Computed values

## Ru_4 cluster on the clean m-HfO2(-111) surface, lowest-energy structure found, unreacted with the surface
rev-vdW-DF2 results
remark: the same calculation in r2SCAN+rVV10 missed its lab check; rests on an intact structure that is metastable against reacting with the surface
energy gain per atom on clustering of isolated adatoms (positive if clustering is favourable): 1.47 eV
detachment energy of one atom to an isolated adatom: 2.34 eV

## vacant O site near the boundary between non-crystalline ZrO2 and non-crystalline Al2O3, z = 0.1 Å into a-Al2O3 (z = 0 at interface 1), bonding neighbors: 1 Al, 2 Zr
HSE06 results
remark: one site in one model; shallow levels aren't counted; the defect moves or rebonds away from this site; a lower structure may be missing
lowest-formation-energy charge state with the Fermi level at the valence band edge of amorphous ZrO2: 2 e
q(EF = E_CBM), a-ZrO2: -1 e

## subsurface interstitial F under the Al-terminated γ-TiAl(110) surface, indices of the four-atom cell, 1.5 F atoms/nm², most stable site up to 2.15 Å deep
rev-vdW-DF2 results
height of the fluorine atom over the uppermost atoms of the pristine surface: -2.71 Å
F–Al nearest-neighbour distance: 1.87 Å
F–Ti nearest-neighbour distance: 2.16 Å
AIM atomic charge q_F: -1.00 e

## CoSi2 (Fm-3m), Si-site Ge
r²SCAN results
remark: not checked against measurements
formation energy above that of the most favorable Ge site, at the Co-rich extreme where the formation energy of a native defect falls to zero: 0.00 eV
formation energy above that of the most favorable Ge site, at the Si-rich extreme where the formation energy of a native defect falls to zero: 0.22 eV
relative formation energy of Ge (most stable site = 0) at chemical potentials midway between the two limits: 0.00 eV

## Al(CH2CHCH2)(C2H5)2(a) → Al(CH2CHCH2)(C2H5)(a) + C2H5(a), NiAl(110), Al/Ni termination
harmonic transition-state theory on RPBE//rev-vdW-DF2 results
remark: the reactant is unbound in this method, so this means little
log10 of the forward rate coefficient in s⁻¹ at 200 °C: 7.6
log10 of the forward rate coefficient in s⁻¹ at 300 °C: 8.4
log10 of the forward rate coefficient in s⁻¹ at 400 °C: 8.9

## second transition state in the aqueous cleavage of the Si-O bond of SiF2-O in the ring SiF2O(SiH2O)3 (a cluster model of SiO2) by water, 3 further explicit waters, in pure water, associative path; at this point: H transfer
ωB97M-V/SMD//B3LYP-D4 results
WBI(Si–O_leaving): 0.68
IAO charge on the central Si atom: 1.96 e
IAO charge on the leaving O: -1.02 e

## bare W(110) slab, reaction MoCl5 → MoCl4* + Cl* at a full inhibitor layer of trimethylamine (bound by NMe3 → C3H8N* + ½ H2; 3.4 per nm²), less one molecule per cell,, slab cell with a surface area of 1.48 nm²
optB88-vdW//r2SCAN+rVV10 results
remark: not checked against measurements; an unconfirmed saddle
transition-state energy referenced to the reactants at infinite separation: -4.20 eV
activation barrier relative to the adsorbed state: -0.08 eV
change in transition-state energy due to the inhibitor (inhibited − uninhibited, most favorable site on each): 1.79 eV

## free-standing ZrO2 slab (parent phase: monoclinic P21/c, orientation: (010), cation layers: 6), pristine surfaces, 2D lattice optimized, areas of the initial as-cut cell
r2SCAN+rVV10 results
remark: the same calculation in HSE06 missed its lab check; the k-mesh can miss a band edge
IE from the bulk valence band edge (two-face mean): 8.06 eV

## β-Si3N4 (P63/m), interstitial H next to interstitial H, charge -1, spin 1/2, about Cs symmetry, nucleus: Si with 4 N at 1.71 to 1.73 Å, 3.13 Å from the atom with the most spin, mean of 2 alike
HSE06 results
remark: this charge is never the stable one; the isotropic part lacks core polarization
Si-29 contact hyperfine constant: -87.8 MHz
anisotropic ²⁹Si hyperfine constant b (A∥ = a + 2b): -3.80 MHz

## rhombohedral LiNbO3 (R3c), W at an interstitial site, dopant-favourable growth limit, μ_W − μ_W(elemental) = 0 eV
r2SCAN with HSE06 band edges results
remark: a lower state may be missing; the guest may have taken a host atom's site; not checked against measurements
formation energy in the +2 charge state with the Fermi level at the valence band maximum: -4.93 eV

## O at the Σ3 (112)[1-10] symmetric tilt grain boundary in fcc Ir, one solute atom per 0.72 nm²
PBEsol results
remark: only its sign in r2SCAN was checked against measurements
Rice-Wang strengthening energy per solute atom (positive = strengthening, negative = embrittling), solute left at its as-cleaved site: -3.05 eV

## surface reaction CCH2OH(ads) + O(ads) → CCHOH(ads) + OH(ads) on Ru(0001)
optB88-vdW//rev-vdW-DF2 results
remark: the same calculation in rev-vdW-DF2 missed its lab check
transition-state energy relative to the separately adsorbed reactants: 1.41 eV

## gas-phase reaction P(vinyl)3 → PH(vinyl)2 + C2H2
ωB97M-V//PBE0-D3(BJ) in PySCF results
remark: not checked against measurements
ΔH(298 K) of reaction: 166.0 kJ mol⁻¹

## gas-phase reaction TeH(iPr) → Te + C3H8
transition-state theory on PBE0-D3(BJ) results
remark: not checked against measurements; the products need a change of spin
log10 of the high-pressure-limit rate constant in s⁻¹ at 200 °C: -4.1
log10 of the high-pressure-limit rate constant in s⁻¹ at 300 °C: -1.1
log10 of the high-pressure-limit rate constant in s⁻¹ at 400 °C: 1.0

## amorphous InGaZnO4 of low density (5.53 g/cm³), Ga atom (bonded to 4 O; 3.21 Å from the defect) at an O vacancy (charge +2; the missing O was bonded to 1 In, 1 Ga and 2 Zn; nearest metals Ga at 2.4 Å, In at 2.5 Å, Zn at 2.5 Å, Zn at 2.8 Å and Ga at 3.2 Å)
HSE06 on r2SCAN geometries results
remark: such values missed their lab check; a learned potential made the glass
⁷¹Ga quadrupolar coupling constant C_Q: 15.6 MHz

## monoclinic (P21/c) Hf0.5Zr0.5O2 with Al on 6.25% of the cation sites, Y on 6.25% of the cation sites and compensating vacancies on 3.12% of the O sites, stress-free, one quasi-random Hf14Zr14Al2Y2O62 cell
r2SCAN+rVV10 results
Z*(Al), mean: 3.30 e
Z*(Hf), mean: 5.10 e
Z*(Zr), mean: 5.16 e
Z*(Y), mean: 3.91 e
Z*(O), mean: -2.55 e

## aqueous half-reaction [Ru(C3H4N2)(H2O)5]³⁺ + e⁻ ⇌ [Ru(C3H4N2)(H2O)5]²⁺, ligand, in any protonation state: imidazole
r2SCAN-D4/SMD//B3LYP-D4 with no outer waters and a literature proton hydration energy results
remark: the same calculation in ωB97M-V/SMD missed its lab check; the method's mean absolute error on like measurements is 0.26 V
standard reduction potential vs. SHE: 0.42 V

## amorphous In-Ga-Zn-O (In:Ga:Zn = 1:1:2), Zn atom (bonded to 4 O; to 5 O without the defect; 2.32 Å from the defect) at an O vacancy (charge +2; the missing O was bonded to 1 In and 3 Zn; nearest metals In at 2.1 Å, Zn at 2.3 Å, Zn at 2.5 Å, Zn at 2.8 Å and Ga at 3.4 Å)
HSE06 on r2SCAN geometries results
remark: such values missed their lab check; a learned potential made the glass
⁶⁷Zn quadrupolar coupling constant C_Q: 24.0 MHz

## BN (F-43m), Al on B's site at the coherent twin boundary on (111), a rotation twin, charge 0
r²SCAN results
remark: not checked against measurements
segregation energy at the site closest to the fault plane (negative = bound): -0.109 eV
E_seg at the most stable site near the fault, negative for binding: -0.214 eV
Δγ per 1% of sites (dilute random solution estimate): -5.7 mJ/m²

## gas-phase dissociative electron attachment e⁻ + AlCl3(NMe3) → AlCl2(NMe3)⁻ + Cl
r2SCAN-D4//ωB97X-D3(BJ) results
remark: not checked against measurements
thermochemical threshold at 0 K: 4.25 eV

## amorphous In-Ga-Zn-O (In:Ga:Zn = 5:1:3), In atom (neighbours O at 2.20, 2.23, 2.23, 2.25, 2.30 and 2.44 Å; H at 1.88 Å; nearest metal Zn at 3.08 Å; 1.88 Å from the defect) at interstitial H (charge -1; as H on metal; nearest metals In at 1.9 Å, In at 1.9 Å, In at 2.5 Å, In at 2.8 Å and Zn at 3.3 Å)
r²SCAN results
remark: such values missed their lab check, which had only other elements; a learned potential made the glass; usually not the lowest form at this charge
C_Q (e²qQ/h) of ¹¹⁵In: -157 MHz
asymmetry parameter η of the electric field gradient tensor: 0.44

## SiI2OC(CH3)(CHC(CH3)(O))(ad) on the (011) face of PtSi ending in a layer of Si (b axis shortest, c axis longest)
rev-vdW-DF2 results
remark: this method missed its lab check
ΔE_form against gas-phase CH4, H2O, SiH4, HI and H2: 0.23 eV

## a parallel bilayer of WSe2 sliding from AbA BcB to AbA CaC stacking, under a vertical pressure of 1 GPa, sites lettered from the bottom, anions in capitals
LDA results
remark: the same calculation in r2SCAN+rVV10 missed its lab check
shear domain-wall width w from the Frenkel-Kontorova (FK) model: 3.25 nm

## alpha-Al2O3 (R-3c), Si on Al's site, charge -1
HSE06 results
shortest Si–O interatomic distance: 1.80 Å
k_stretch(Si–O) for the nearest O: 6.2 eV/Å²
interatomic distance r_Si–O (2nd nearest O): 1.85 Å
Si–O stretching force constant for the 2nd nearest O atom: 3.7 eV/Å²
Si–O distance (3rd nearest O atom): 2.00 Å
Si–O stretching force constant for the 3rd nearest O atom: 0.2 eV/Å²

## pseudomorphic Pd on Rh(111)
r2SCAN+rVV10 results
remark: this method missed its lab check on wetting; the slab's magnetism may be an artefact
binding energy per atom of the first monolayer relative to free atoms (positive = bound): 4.68 eV
overlayer-to-subsurface energy difference per atom, E_sub − E_surf, for the first ML capped by one substrate layer: 0.43 eV

## 4H-SiC (P6_3mc), Si-site Pd, most stable geometry for each charge state
r²SCAN results
remark: not checked against measurements
V_rel (q = +1, EF = VBM): 5.8 Å³
relaxation volume of the defect with charge +1, electron chemical potential at the CBM: 6.1 Å³
∂E^f/∂ε_biax, (001) plane, tensile ε > 0, q = +1, EF = VBM: -113 meV/%
strain sensitivity of the charged-state formation energy at the VBM, q = +1, uniaxial tensile stress along [100], signed per unit tensile strain: -45 meV/%

## CH3C(CH2)CH3_ads → CH3C(CH2)CH2_ads + H_ads step on the Ru/Si-terminated surface of CsCl-type RuSi(110)
optB88-vdW//rev-vdW-DF2 results
remark: not checked against measurements
reaction energy with each species adsorbed separately: 0.18 eV

## a free-standing (001) film of 6 cation layers cut from polar orthorhombic (Pca21) HfO2, polar axis c, 1×2 cell, with 2 × (OH⁻ added on the positive face and H⁺ added on the negative face), doped with 1 Ta for Hf and 1 N for O per 52 Å² cell, dopants in the middle layers
r2SCAN+rVV10 results
remark: not checked against measurements
solution energy (taking up monoclinic TaON and giving off monoclinic HfO2): 0.525 eV per Ta

## product adduct of MoCl4 and SiCl(NH2)3 resulting from the gas-phase reaction between MoCl5 and Si(NH2)3, triplet; second reactant: a molecular model of a K centre, which is a threefold Si with an unpaired electron; surface modeled: silicon nitride
ωB97X-V results
Mo–N distance for the extra bond between the two reactants: 2.31 Å
Mayer bond order of the extra molybdenum–nitrogen bond connecting the two reactant fragments: 0.41
q_Hirshfeld (first reactant fragment): -0.44 e
net spin population on the first reactant fragment: 1.94

## gaseous NO⁻, triplet, anion of: nitric oxide
ωB97X-D3(BJ) results
Hirshfeld partial charge on nitrogen: -0.56 e
Hirshfeld partial charge on oxygen: -0.44 e
Hirshfeld spin population on the N atom: 1.33
Hirshfeld spin population on the O atom: 0.67

## transition state in the aqueous cleavage of the Si-Si bond of SiH(SiH3)2-SiH3 (a cluster model of silicon) by acid hydrolysis with H3O⁺, 3 further explicit waters, etchant at 1 mol/L, direct path with no adduct; at this point: Si-O forms, Si-Si breaks and 2 H transfers
ωB97M-V/SMD//B3LYP-D4 results
Si(central)–Si(leaving) Wiberg index: 0.23
IAO charge on the central Si atom: 0.48 e
IAO charge on the leaving Si: -0.01 e
bond order (Wiberg) of the nascent Si–O bond: 0.48

## amorphous In-Ga-Zn oxide (In:Ga:Zn = 4:2:3), O atom (bonded to 1 In and 3 Zn at 1.99 to 2.11 Å), defect-free, quenched sample 6
LAK on r2SCAN geometries results
remark: such values missed their lab check; a learned potential made the glass
¹⁷O quadrupole coupling C_Q (eQV_zz/h): 1.49 MHz